Simulation summary

According to PBE0-D3(BJ), the gas-phase reaction Mn(tfac)2 → Mn(tfac) + tfac (tfac: trifluoroacetylacetonato) has a Mn-O distance to the leaving ligand in the reactant of 2.025 Å, a total Wiberg-Mayer bond order to the leaving ligand of 0.55, a Bader charge on the leaving ligand in the reactant of -0.78 e and an electronic dissociation energy to unrelaxed fragments of 504 kJ/mol.